DFT results

When silver tantalum oxide (AgTaO3) in R-3c is calculated with vdW-DF, the isotropic shear modulus μ (Hill approximation) is 62.46 GPa, the Hill Young's modulus EH is 166.4 GPa, the ν (Hill average) is 0.332, the longitudinal sound velocity vl (polycrystalline) is 5.334 km/s, the polycrystalline shear wave velocity is 2.674 km/s and the θD from the mean sound velocity is 381.7 K.
We ran PET-OMat-S (machine-learned potential) on FeSi-type CoGe and found that its volume is 12 Å³/atom.
When cesium potassium manganese fluoride (CsKMnF4) in I4mm is calculated with PBEsol, the net spin moment is 0.7 μ_B/atom.
When Pb6S3Se2Te in P4/mmm (2 GPa) is calculated with PBEsol, the volume is 27 Å³/atom.